Computed values

formula, symmetry, system, observed, theory, remark, result
V2W, P-3m1, no spin, -, DFT (r2SCAN), -, computed band gap 0.00 eV
tetragonal Al1 Cu1 Ge1 P4 Si1, "I-4, tetragonal", -, -, DFT (r2SCAN), -, shear modulus 60 GPa; Young's modulus 149 GPa
tetragonal Ba2 Cl2 H4 Sr1, "I4/mmm, tetragonal", -, -, a fit to the RPA's screening (on r2SCAN's bands), -, inverse range of the screening 1.25 Å⁻¹
rhombohedral Al2 As2 Cs1 Ga1 Te2, "R3m, rhombohedral", -, -, HSE06+D3, -, computed band gap 0.00 eV
rhombohedral As2 Ge3 Te6, "R-3m, rhombohedral", -, -, r2SCAN+rVV10, -, bulk modulus 41 GPa
tetragonal Cd1 Co2 Pt3, "P4/mmm, tetragonal", -, -, DFT (r2SCAN), -, computed band gap 0.00 eV
cubic Ca1 Na1 Sb1, "F-43m, cubic", -, -, r2SCAN+rVV10, -, density 3.12 g/cm³; energy above competing phases 21 meV/atom; cohesive energy 2.99 eV/atom
Cs2La2GeS2, R-3m, -, -, optB86b-vdW, -, computed band gap 0.00 eV
monoclinic Mg1 Sb6, "C2/m, monoclinic", -, -, r2SCAN+rVV10, -, computed least direct gap 0.54 eV
orthorhombic Br2 Cd1 Li2 Mg1 Te2, "Pmc2_1, orthorhombic", selenium on the bromine site, -, "the study of a defect (r2SCAN, against HSE06's band edges, with one trapped carrier's self-interaction removed)", -, "defect's formation energy in mid-gap, under the growth that favours it -0.11 eV"
CsHf2Ge2S2, I4/mmm, -, -, r2SCAN+rVV10, -, shear modulus 46 GPa; Young's modulus 114 GPa
(0001)-oriented rhombohedral Pt5 Te6 surface, "R-3m, rhombohedral", -, -, r2SCAN+D4, -, surface energy 0.30 J/m2
orthorhombic As3 Be4 Ga3 Ge2 Te4, "P222_1, orthorhombic", -, -, r2SCAN+rVV10, -, volume 22.6 Å³/atom
orthorhombic Ag1 O3 Pa1, "Pnma, orthorhombic", -, -, DFT (r2SCAN), -, density 8.74 g/cm³; energy above competing phases 21 meV/atom; cohesive energy 6.27 eV/atom
Hf3SbS, P4/nmm, -, -, r2SCAN+D4, -, density 11.16 g/cm³; energy above competing phases 214 meV/atom; states at Fermi level 0.55 per eV per atom
Sc6AsSe5, C2/m, -, -, r2SCAN+rVV10, -, density 5.06 g/cm³; energy above competing phases 13 meV/atom; cohesive energy 5.32 eV/atom; states at Fermi level 0.49 per eV per atom
(001)-oriented tetragonal Ga2 Nb1 Rh3 surface, "P4/nmm, tetragonal", sites: 2, -, "RPA, on RPBE's structures", -, adsorption energy of H in the RPA -0.27 eV
Al5C3N, P63/mmc, -, "Al5C3N (P63mc): density 3.039 g/cm³ (X-ray density, X-ray diffraction)", DFT (r2SCAN), -, density 3.08 g/cm³; energy above competing phases 47 meV/atom; cohesive energy 5.55 eV/atom
Li2Cd3S4, P42/nmc, -, -, r2SCAN+rVV10, -, energy of formation -1.00 eV/atom
orthorhombic Ca1 O3 Pd1, "Pnma, orthorhombic", lanthanum on the calcium site, -, "the study of a defect (r2SCAN, against HSE06's band edges)", -, "defect's formation energy in mid-gap, under the growth that favours it -0.77 eV"
PbHfO4, P2/c, -, -, DD-r2SCANH with spin-orbit coupling, -, excess of the least direct gap over the band gap by DD-r2SCANH 0.14 eV
hexagonal Ga3 Hf5 Mn1, "P6_3/mcm, hexagonal", -, -, DFT (r2SCAN), -, bulk modulus 126 GPa
orthorhombic barium cerium oxide, "Pnma, orthorhombic", "ion: O, by: vacancy, directions: 1", -, a learned potential (on structures that it relaxed and DFT didn't), -, "migration barrier for O by vacancies along the easiest path, by a learned potential 0.46 eV"
Ba5Ge2N6, C2/m, (110) surface, -, r2SCAN+rVV10, perhaps lowered by a distortion, surface energy 0.67 J/m2